formula; case; method; remark; E_vac at the face with positive polarisation charge referenced to E_vac at the face with negative polarisation charge [eV]
free-standing rhombohedral (R3) HfO2(111) slab with 5 cation layers; (hkl) referred to 5.1 × 5.1 × 5.1 Å, 1 HF adsorbed on either face per 44 Å² cell, faces denoted by the polarization sense as cut; r2SCAN on r2SCAN+rVV10 geometries; "not checked against measurements; the film left that phase as it relaxed, and what it became depends on the search; sensitive to the arrangement of H"; 0.00